{"compound": "N replacing O near the interface of an amorphous SiO2 layer on amorphous InGaZnO4", "system": "6.3 Å into the amorphous InGaZnO4 from interface 2", "method": "HISS", "remark": "one site in one model; includes a wider rearrangement of the stack; an unsure charge correction; its depth differs with its charge; the same calculation in HSE06 missed its lab check", "thermodynamic transition level ε(+5/+3) relative to the valence band maximum of amorphous InGaZnO4 [eV]": 2.35}